Simulation summary

V16RuTi7O32 in I-42m by r²SCAN+U -> K_0 181 GPa
BiNa5O5 in C2/m by r²SCAN -> calculated band gap E_g 1.6 eV
Cs3Hg2MnCl9 in R-3m by HSE -> calculated band gap E_g 2.2 eV
Ta2Ba3O7 in I4/mmm by HSE -> calculated band gap E_g 0.0 eV
NiCoSb6 in C2/m by r²SCAN -> D_calc 7.42 g/cm^3, energy relative to the most stable decomposition products 16 meV/atom, E_coh 3.21 eV atom⁻¹, N(E_F) 0.40 per eV per atom
monoclinic zirconium oxide in P2_1/c, Bi substituting for Zr (Bi_Zr) by the study of a defect (r²SCAN, against HSE06's band edges) -> defect formation energy E_f (E_F at midgap, most favorable chemical potentials) 0.77 eV
CaHf(BO3)2 in R-3, F on O's site by the study of a defect in HSE06 (with r²SCAN's lattice and size correction) -> defect acceptor ionization energy E_A − E_V calculated with HSE06 5.42 eV, HSE06-calculated depth ΔE of the deepest defect level from the closer of E_c and E_v 1.58 eV, HSE06 dopant donor ionization energy E_C − E_D 1.58 eV
Nb3WSe8 in Cm, (100) surface by r²SCAN+D4 -> surface formation energy 0.2 J/m2
Ir3OsLu2 in P6_3/mmc by r²SCAN -> square root of the Fermi-surface average of v_F² 3.23 10⁵ m/s, ω_p (E ∥ a) 3.13 eV, b-axis plasma frequency 3.13 eV, plasma energy along the c direction 4.51 eV
Sc5O2 in C2/m by r²SCAN -> D_calc 3.63 g/cm^3, energy relative to the most stable decomposition products 30 meV/atom, E_coh 5.49 eV atom⁻¹, N(E_F) 0.66 per eV per atom
InCd2Sc3 in P-3m1 by r²SCAN+rVV10 -> E_form -0.4 eV atom⁻¹
Nb3B2 in P4/mbm by GGA-PBEsol -> D_calc 8.02 g/cm^3, energy relative to the most stable decomposition products -22 meV/atom, N(E_F) 0.29 per eV per atom; vs observed: density = 7.906 g/cm³ (X-ray density)